Computed values

TaP in P-6m2 by PBE => volume 15.9 Å³/atom